First-principles data

We ran DFT (PBEsol) on ordered Mg<sub>0.5</sub>Zn<sub>0.5</sub>O (R-3m, #166) (-1% strain applied along the [0001] axis) and found that its strain energy is 0.859 meV per atom and its σ (uniaxial, tension positive) is -2.714 GPa.